{"formula": "orthorhombic Pd2Al", "sg": "Pnma", "case": "(0 0 1) surface plane, thickness t = 15.6 Å", "xc": "r²SCAN", "work function [eV]": 4.47}